DFT results

[GGA-PBE] YSc2N3 (P-3m1): incompressibility = 182 GPa
[MACE-MPA-0 (machine-learned potential)] orthorhombic CrFeNi2 (Pmmm): incompressibility = 186 GPa
[PET-OMat-S (machine-learned potential)] monoclinic MgNiSe2 (Cm): incompressibility = 48 GPa
[GGA-PBE] Sc2AlN3 (I4/mmm): incompressibility = 202 GPa
[EAM (force field)] rhombohedral Co2AgAl2 (R-3m) (remark: doubtful: it relaxed to a cell whose proportions differ from the given one's by over 8%): incompressibility = 115 GPa
[MACE-MPA-0 (machine-learned potential)] cubic triiron silicide (Fe3Si) (Pm-3m): incompressibility = 173 GPa
[SevenNet-0 (machine-learned potential)] cubic VCr2Sn (Fm-3m): incompressibility = 183 GPa
[GGA-PBEsol] cubic TiTaRu2 (Fm-3m): incompressibility = 255 GPa